Simulation summary

When Ba2 Ge1 Rh2 (C2/c) is calculated with r²SCAN, the mean Ba Bader volume is 26.6 Å^3, the mean Rh Bader volume is 24.9 Å^3 and the mean Ge Bader volume is 22.5 Å^3.